DFT results

[DFT (r2SCAN)] AuNi₈PdSn₂ (space group #2), 2.5 GPa: mean density of states in a window of roughly ±0.4 eV centred on EF = 1.237 states/eV per atom